First-principles data

According to r2SCAN+rVV10, CsEuBrCl2 (P4/mbm) has a mean Bader basin volume (Cs) of 40.5 Å³, a mean Bader basin volume (Eu) of 20.2 Å³, a mean Bader basin volume (Br) of 43.1 Å³ and a mean Bader basin volume (Cl) of 35.9 Å³.

At the DFT (r2SCAN) level, YAg₈Ga₄ (No. 139) shows a mean Bader basin volume (Y) of 16.8 Å³, a mean Bader basin volume (Ag) of 18.8 Å³ and a mean Bader basin volume (Ga) of 15.3 Å³.

According to DFT (r2SCAN), TmRe₂ (No. 194) has a mean Bader basin volume (Tm) of 14.0 Å³ and a mean Bader basin volume (Re) of 20.1 Å³.

At the r2SCAN+rVV10 level, C10H8N2S2 (C2221) shows a mean Bader basin volume (C) of 10.2 Å³, a mean Bader basin volume (H) of 6.2 Å³, a mean Bader basin volume (N) of 16.1 Å³ and a mean Bader basin volume (S) of 24.8 Å³.

At the r2SCAN+U level, Cu₃NiO(PO₄)₂ (No. 14) shows a mean Bader basin volume (Cu) of 10.1 Å³, a mean Bader basin volume (Ni) of 9.1 Å³, a mean Bader basin volume (P) of 2.7 Å³ and a mean Bader basin volume (O) of 12.7 Å³.

According to DFT (r2SCAN), Ni₅Pt₆Sb (No. 71) has a mean Bader basin volume (Ni) of 10.1 Å³, a mean Bader basin volume (Pt) of 16.9 Å³ and a mean Bader basin volume (Sb) of 14.8 Å³.

According to r2SCAN+U, FrNiFeF6 (Imma) has a mean Bader basin volume (Fr) of 40.6 Å³, a mean Bader basin volume (Ni) of 8.7 Å³, a mean Bader basin volume (Fe) of 7.2 Å³ and a mean Bader basin volume (F) of 14.1 Å³.

At the r2SCAN+U level, NaCu(SO₄)F (No. 15) shows a mean Bader basin volume (Na) of 8.6 Å³, a mean Bader basin volume (Cu) of 9.1 Å³, a mean Bader basin volume (S) of 3.5 Å³, a mean Bader basin volume (O) of 14.7 Å³ and a mean Bader basin volume (F) of 12.6 Å³.

At the r2SCAN+rVV10 level, C₆H₇ClN₄O₂ (No. 15) shows a mean Bader basin volume (C) of 7.8 Å³, a mean Bader basin volume (H) of 5.7 Å³, a mean Bader basin volume (O) of 15.3 Å³, a mean Bader basin volume (N) of 12.2 Å³ and a mean Bader basin volume (Cl) of 26.0 Å³.

At the r2SCAN+rVV10 level, LaPdSb (No. 194) shows a mean Bader basin volume (La) of 22.4 Å³, a mean Bader basin volume (Pd) of 23.5 Å³ and a mean Bader basin volume (Sb) of 29.6 Å³.

At the DFT (r2SCAN) level, RbPa(PO₄)₂ (No. 147) shows a mean Bader basin volume (Rb) of 28.9 Å³, a mean Bader basin volume (Pa) of 15.8 Å³, a mean Bader basin volume (P) of 3.0 Å³ and a mean Bader basin volume (O) of 18.2 Å³.

According to r2SCAN+U, SrLaMnFeO₆ (No. 8) has a mean Bader basin volume (Sr) of 15.0 Å³, a mean Bader basin volume (La) of 17.3 Å³, a mean Bader basin volume (Mn) of 6.6 Å³, a mean Bader basin volume (Fe) of 7.0 Å³ and a mean Bader basin volume (O) of 11.7 Å³.

At the DFT (r2SCAN) level, VCr2Co5 (I4/mmm) shows a mean Bader basin volume (V) of 9.2 Å³, a mean Bader basin volume (Cr) of 11.1 Å³ and a mean Bader basin volume (Co) of 12.2 Å³.

At the r2SCAN+rVV10 level, Nb₃Br₈ (triniobium octabromide) (No. 164) shows a mean Bader basin volume (Nb) of 14.3 Å³ and a mean Bader basin volume (Br) of 30.1 Å³.

According to DFT (r2SCAN), Ni₅SiBi (No. 123) has a mean Bader basin volume (Ni) of 12.3 Å³, a mean Bader basin volume (Si) of 10.8 Å³ and a mean Bader basin volume (Bi) of 18.4 Å³.

According to DFT (r2SCAN), RbPaV₂O₈ (No. 164) has a mean Bader basin volume (Rb) of 27.6 Å³, a mean Bader basin volume (Pa) of 16.0 Å³, a mean Bader basin volume (V) of 7.9 Å³ and a mean Bader basin volume (O) of 19.2 Å³.

According to r2SCAN+rVV10, RbSn₃Cl₇ (No. 12) has a mean Bader basin volume (Rb) of 29.1 Å³, a mean Bader basin volume (Sn) of 22.1 Å³ and a mean Bader basin volume (Cl) of 30.8 Å³.

At the DFT (r2SCAN) level, Sc₂ZrFeCu₂Al₃ (No. 38) shows a mean Bader basin volume (Sc) of 11.6 Å³, a mean Bader basin volume (Zr) of 15.8 Å³, a mean Bader basin volume (Fe) of 25.1 Å³, a mean Bader basin volume (Cu) of 23.7 Å³ and a mean Bader basin volume (Al) of 12.7 Å³.

According to r2SCAN+U, cubic Sr₂CrSbO₆ has a mean Bader basin volume (Sr) of 15.7 Å³, a mean Bader basin volume (Cr) of 7.5 Å³, a mean Bader basin volume (Sb) of 8.2 Å³ and a mean Bader basin volume (O) of 12.6 Å³.

According to DFT (r2SCAN), CuScOS (No. 17) has a mean Bader basin volume (Cu) of 20.5 Å³, a mean Bader basin volume (Sc) of 9.5 Å³, a mean Bader basin volume (O) of 13.2 Å³ and a mean Bader basin volume (S) of 26.6 Å³.

At the r2SCAN+U level, YbCrF₅ (No. 15) shows a mean Bader basin volume (Yb) of 13.7 Å³, a mean Bader basin volume (Cr) of 8.5 Å³ and a mean Bader basin volume (F) of 15.8 Å³.

According to DFT (r2SCAN), MgAg2Zn6 (Immm) has a mean Bader basin volume (Mg) of 6.3 Å³, a mean Bader basin volume (Ag) of 18.0 Å³ and a mean Bader basin volume (Zn) of 16.8 Å³.

According to r2SCAN+rVV10, Fr₂TeSe₈ (No. 2) has a mean Bader basin volume (Fr) of 42.0 Å³, a mean Bader basin volume (Te) of 33.9 Å³ and a mean Bader basin volume (Se) of 33.3 Å³.

At the DFT (r2SCAN) level, Ba₄Sr₄Ca₅ (No. 87) shows a mean Bader basin volume (Ba) of 50.3 Å³, a mean Bader basin volume (Sr) of 50.4 Å³ and a mean Bader basin volume (Ca) of 57.4 Å³.